DFT results

rutile-type PdF2, (001)-oriented surface, film 8.7 angstroms in thickness
functional: SevenNet-l3i5 (machine-learned potential)
surface energy: 0.5 J/m2

half-Heusler ZrNiSn, (110)-oriented surface, film 4.3 angstroms in thickness
functional: DFT-PBEsol
surface energy: 1.9 J/m2